DFT results

BiBa₄AsO₈ in Cmmm / evGW0@PBEsol / calculated band gap: 2.9 eV
Ba-Pt-Zn-Sn compound BaPtZn₂Sn in I4mm / PET-OMat-S (machine-learned potential) / shear modulus (Hill average): 16.09 GPa / Young's modulus (Hill average): 44.09 GPa / elastic constant C11: 88.84 GPa / elastic constant C12: 25.14 GPa / elastic constant C13: 52.06 GPa / elastic constant C33: 76.62 GPa